ordered Na2.5Li0.5Sb [P4/nmm, #129] by r2SCAN+rVV10 -> shear modulus 16 GPa, Young's modulus (Y) 39 GPa
LiLuO2 [R-3m] by r²SCAN -> E_form -3.09 eV/atom